Calculated properties

trigonal LaO3Y [P3m1] was studied in DFT (r2SCAN) (remark: doubtful: it includes the strain energy of another functional's geometry), where its ΔHf equals -3.72 eV atom⁻¹.

Co3Ni2Ge2Si3 [Cmmm] was studied in PBE+D3(BJ), where its ΔHf equals -0.38 eV atom⁻¹.

Within DFT (PBEsol), rhombohedral InLaSeTe [R3m] is found to have a ΔHf of -1.15 eV atom⁻¹.

tetragonal Al2GaInSb4 [P-4m2] was studied in DFT (PBE), where its ΔHf equals -0.15 eV atom⁻¹.

orthorhombic BrNa2PPb [Cmmm] was studied in DFT (PBE), where its ΔHf equals -0.47 eV atom⁻¹.

tetragonal BaO6PbTi2 [P4mm] was studied in PW91 (remark: doubtful: it includes the strain energy of another functional's geometry), where its ΔHf equals -2.71 eV atom⁻¹.

Within DFT (PBE), orthorhombic F4Na3Rb [Imma] (Imma ordering, 50% unlike pairs) is found to have a ΔHf of -2.55 eV atom⁻¹.

trigonal F6K5Li [P-3m1] was studied in DFT (PBE), where its ΔHf equals -2.68 eV atom⁻¹.

Within DFT (r2SCAN), tetragonal Ba2O6PbW [I4/m] is found to have a ΔHf of -2.58 eV atom⁻¹.

Within DFT (PBEsol), tetragonal InNbO7Sr3 [I4mm] is found to have a ΔHf of -2.66 eV atom⁻¹.

cubic perovskite AlLaO3 was studied in MACE-MPA-0 (machine-learned potential), where its ΔHf equals -3.46 eV atom⁻¹. Experiment gives AlLaO3 (perovskite, R-3c) a formation enthalpy of -1801.6 kJ/mol (298 K).

trigonal C8Si7Sn [P3m1] was studied in DFT (PBEsol), where its ΔHf equals -0.07 eV atom⁻¹.

cubic AlLa3 [Pm-3m] was studied in DFT (PBEsol), where its ΔHf equals -0.20 eV atom⁻¹.

Within DFT (r2SCAN), trigonal C5GeSi4 [P3m1] is found to have a ΔHf of -0.21 eV atom⁻¹.

trigonal HfS2Se2Ta [P3m1] was studied in PBE+D3(BJ), where its ΔHf equals -1.13 eV atom⁻¹.

ZnCoGaO4 [Imma] was studied in PBE+U, where its ΔHf equals -1.83 eV atom⁻¹.

Within DFT (PBE), tetragonal Ge3Hf2O9Zr [P4/mmm] (remark: doubtful: it includes the strain energy of another functional's geometry) is found to have a ΔHf of -2.16 eV atom⁻¹.

Within DFT (PBEsol), Pt3Fe2Ni5 [P4/mmm] (remark: doubtful: it includes the strain energy of another functional's geometry) is found to have a ΔHf of 0.00 eV atom⁻¹.

tetragonal C2HfN3Zr4 [I4/mmm] was studied in DFT (PBEsol), where its ΔHf equals -1.60 eV atom⁻¹.

trigonal Al2As3In4N3 [P3m1] was studied in SevenNet-l3i5 (machine-learned potential), where its ΔHf equals -0.02 eV atom⁻¹.

triclinic Pb5SiSn6 [P1] was studied in DFT (PBE), where its ΔHf equals 0.18 eV atom⁻¹.

fluorite-type SnO2 [Fm-3m] was studied in DFT (PBE), where its ΔHf equals -1.40 eV atom⁻¹. In experiments on SnO2 (P42/mnm), the formation enthalpy is -577.6 kJ/mol (298 K).

tetragonal CdSe2Sn [P4mm] was studied in r2SCAN+rVV10, where its ΔHf equals -0.30 eV atom⁻¹.

Within PBE+D3(BJ), tetragonal CuO4SnSr [I4mm] is found to have a ΔHf of -1.47 eV atom⁻¹.